[r2SCAN meta-GGA] Pt3IrCa2Si4 (P-4m2, tetragonal): plasma frequency = 4.28 eV, √⟨v_F²⟩ = 6.46 ×10⁵ m/s, figure of merit ρ0λ = 17.7 ×10⁻¹⁶ Ω m², ωp,min = 1.80 eV, maximum plasma energy ħω_p = 5.08 eV, product of bulk resistivity and mean free path (ρ0λ) along the optimal axis = 12.5 ×10⁻¹⁶ Ω m²
[r2SCAN meta-GGA] AgMg2Ca3 (Cmmm, orthorhombic): mean atoms-in-molecules (AIM) basin volume for Ca = 17.3 Å³, mean atoms-in-molecules (AIM) basin volume for Mg = 39.6 Å³, mean atoms-in-molecules (AIM) basin volume for Ag = 43.2 Å³
[r2SCAN meta-GGA] MnSr2Te2F2 (P-4m2, tetragonal): energy above the ground-state hull = 5 meV per atom, energy of cohesion = 4.44 eV atom⁻¹, crystallographic density Dx = 5.05 g/cm^3, formation enthalpy with spin-orbit coupling = -2.563 eV atom⁻¹
[r2SCAN meta-GGA] PdRh3Sr2Sb4 (P-4m2, tetragonal): crystallographic density Dx = 7.98 g/cm^3
[r2SCAN meta-GGA] NbTa2Sc3C6 (C2/m, monoclinic): ⟨ε2^inter⟩ (800–2500 nm) = 25
[r2SCAN meta-GGA] Pr5Sn3 (P63/mcm): (ρλ)_max (worst transport axis) = 51.8 ×10⁻¹⁶ Ω m², transport spin polarization Pt = 38 %
[r2SCAN+rVV10] MgH4S2Cl2 (C2/m): V/N = 16.4 Å³ per atom
[r2SCAN+U] RbU2O5F (P4/mmm): per-atom electron population of the occupied O(2p) states = 4.6, barycentre of the filled part of the O 2p band referenced to the valence band edge Ev = -2.50 eV, per-atom electron population of the occupied F(2p) states = 5.4, barycentre of the filled part of the F 2p band referenced to the valence band edge Ev = -4.88 eV
[r2SCAN+rVV10] C8H10O4 (P-1): electron effective mass = 4.00 m_0
[r2SCAN+rVV10] TiHSeCl (R3m, rhombohedral): magnitude of e²qQ/h at the H site = 0.047 MHz, highest H NQR frequency = 0.035 MHz, electric field gradient (EFG) Vzz at selenium nuclei = -6.22 ×10²¹ V/m², ηQ(Se) = 0.00, electric field gradient (EFG) Vzz at chlorine nuclei = 2.51 ×10²¹ V/m², ηQ(Cl) = 0.00
[r2SCAN+U] Cr2BiBaO8 (C2/m, monoclinic): density of states at the Fermi level with spin-orbit coupling = 0.20 per eV per atom
[r2SCAN+rVV10] PdCdH2F8 (C2/m, monoclinic): V/N = 12.1 Å³ per atom
[r2SCAN+rVV10] C24H26N2O14Zn2 (P-1, triclinic): linear pressure coefficient of Eg = 10.4 meV/GPa, calculated ∂Eg/∂(ln V) = -0.23 eV, calculated dE_g^dir/d ln V = -0.68 eV, bulk modulus = 22.2 GPa
[r2SCAN meta-GGA] RbAgSe2O8 (C2/m, monoclinic): energy above the ground-state hull = 36 meV per atom, energy of cohesion = 3.38 eV atom⁻¹, crystallographic density Dx = 4.22 g/cm^3
[r2SCAN+rVV10] BiTlOSe (P4/nmm, tetragonal): electron effective mass = 0.21 m_0
[r2SCAN+rVV10] SnTl8O6 (R-3, rhombohedral): avg. Bader charge (Tl) = 0.61 e, avg. Bader charge (Sn) = 2.47 e, avg. Bader charge (O) = -1.22 e